First-principles data

Calculations on HfPtS4 (P2/m) with PBE+D3(BJ) yield a mass density of 7.035 g cm⁻³, a mean nearest-neighbour (NN) spacing of 2.441 Å, a unit-cell parameter a of 5.633 Å, a b of 3.589 Å, a unit cell dimension c of 5.862 Å and a lattice angle β of the conventional cell of 92.28 °.
Calculations on Mg5Cd2O7 (C2/m) ((001) in-plane biaxial strain of -3%) with PBEsol yield a mean atomic volume of 10.1 A^3/atom.
Calculations on Pd4GeSi3 (Pm) with PBE yield an enthalpy of formation of -0.51 eV atom⁻¹.
Calculations on MgS (P6_3mc) ((0001) in-plane biaxial strain of -2%) with PBEsol yield a frequency of the lowest Γ-point optical mode (negative values denote imaginary frequencies) of 31.22 cm^-1, a mean electronic dielectric constant ε∞ of 4.158, a long-wavelength refractive index n∞ averaged over polarisation directions of 2.039 and a signed birefringence (nε − nω) of 0.013. In the lab, unstrained MgS (B1, Fm-3m) shows a refractive index of 2.271 (at 589 nm). In the lab, unstrained MgS (rock-salt, Fm-3m) shows an electronic permittivity of 5.11.